1. second transition state in the aqueous cleavage of the Si-O bond of Si(NH2)2(OH)-OSiH3 (a cluster model of silicon oxynitride) by HO2⁻ (keeping its O-O bond), 3 further explicit waters, etchant at 1 mol/L, associative path; at this point: H transfer: ωB97M-V/SMD//B3LYP-D4 Wiberg index of the scissile Si–O bond to the leaving group 0.54, net atomic charge of the silicon centre from intrinsic atomic orbitals 1.78 e, leaving-oxygen IAO charge -1.05 e
2. Si(CH3)(OH)2-OSiH3 cluster (model of a low-k organosilicate) at the second transition state of its aqueous Si-O bond cleavage by HF, 1 further explicit water, etchant at 1 mol/L, associative path; at this point: Si-O breaks and 2 H transfers: ωB97M-V/SMD//B3LYP-D4 Wiberg index of the scissile Si–O bond to the leaving group 0.49, net atomic charge of the silicon centre from intrinsic atomic orbitals 1.83 e, leaving-oxygen IAO charge -1.02 e